Computed values

harmonic transition-state theory on r2SCAN+rVV10//rev-vdW-DF2 predicts that the surface reaction HCOOH_ads → CHOH_ads + O_ads on single-crystal Ir(100) (remark: the same calculation in rev-vdW-DF2 missed its lab check on barriers) has a log10 of the forward rate constant in s⁻¹ (200 °C) of 6.1, a log10 of the forward rate constant in s⁻¹ (300 °C) of 7.1, a log10 of the forward rate constant in s⁻¹ (400 °C) of 7.8, a log10 of the backward rate constant in s⁻¹ (300 °C, per site at unit coverages) of 5.6 and a log10 of the reaction probability per collision from the gas (300 °C) of -0.5.